First-principles data

r2SCAN predicts that a (100)-oriented surface of monoclinic Ga2In2Mg7 (C2/m) (film 3.4 angstroms in thickness) has a calculated VBM–CBM gap of 0.00 eV.
MACE-MPA-0 (machine-learned potential) gives tetragonal GaMnGe (I4/mmm) (remark: without LO-TO splitting) a top zone-centre optical mode of 213 cm^-1.
PET-OMat-S (machine-learned potential) predicts that monoclinic InSr (C2/m) has an average volume per atom of 37.2 A^3/atom.
MS0 gives wurtz-stannite HgAg2GeS4 (Pmn21) an onset energy of strong light absorption (abs. coeff. 10/μm) of 2.281 eV, a reflectance at 589 nm of 24.57 %, a n at 589 nm of 2.916, a k at 589 nm of 0.358, a n at 193 nm of 2.221 and a k at 193 nm of 1.350.
PBEsol predicts that V_{N}[0] in trigonal Sc3N2 (P-3m1) (35-atom supercell) has an average DOS within approximately ±0.4 eV of the Fermi level of 0.457 states/eV per atom.
EV93 gives Bi substituting for Te (site 4 of 4) in Ga8Te4SeS3 (Pm) (1 in 8) (remark: doubtful) a calculated widest gap in the density of states around E_F of 0.216 eV.
SCAN+rVV10 gives a (100)-oriented surface of tetragonal AuKTe2 (P4/mbm) (film 12.1 angstroms in thickness) an E_vac − E_VBM of 5.31 eV.
MACE-MPA-0 (machine-learned potential) gives a (100)-oriented surface of tetragonal SnCrO4 (I-4m2) (film 7.6 angstroms in thickness) a surface energy γ of 0.72 J/m².
Stillinger-Weber (force field) gives orthorhombic Hg2Cd2S2SeTe (Amm2) an incompressibility of 55 GPa.
r2SCAN predicts that a (110)-oriented surface of tetragonal NiRhMg4 (P4/mmm) (film 11.0 angstroms in thickness) has an average nearest-neighbor distance of 2.602 Å, a film thickness measured between the outermost atomic centers of 9.046 Å and a minimum atomic pair distance r_min of 2.465 Å.
PBEsol+DMFT predicts that Co_{Cr} in tetragonal CrMo4Ta3 (P4/mmm) (on 1 of 4 sublattice sites) has a highest long-lived on-site d-electron moment in the paramagnetic (PM) phase of 0.852 Bohr magnetons and a highest instantaneous on-site magnetic moment of the d electrons of 1.945 Bohr magnetons.
LDA gives Sn substituting for Al (next to 1 Al) in Ca5Al4 (C2/m) (1 in 16) an average DOS within approximately ±0.4 eV of the Fermi level of 0.730 states/eV per atom.
r2SCAN+SOC predicts that hexagonal Al2CuTi6 (P-62m) has an average DOS within approximately ±0.4 eV of the Fermi level of 1.019 states/eV per atom.
LDA predicts that Zr substituting for Y in Y2RuFe3 (P63/mmc) (25% Zr) has an average DOS within approximately ±0.4 eV of the Fermi level of 1.136 states/eV per atom, a degree of spin polarisation around E_F of -16.83 %, a total spin moment per cell of 7.894 Bohr magnetons and a largest atomic spin magnetic moment of 1.442 Bohr magnetons.
MACE-MPA-0 (machine-learned potential) gives V_{I}[0] (site 1 of 6) in monoclinic AlInI4 (P21/m) (24-atom supercell, referenced to the pure elements) (remark: doubtful: it includes the strain energy of another functional's geometry) a defect formation enthalpy ΔH_f of 2.22 eV.
HSE06 gives Na substituting for Pb (site 2 of 7) in Pb7SnSe3Te5 (P1) (1 in 14) (remark: doubtful: it includes the strain energy of another functional's geometry) a ΔE_sub of -0.65 eV.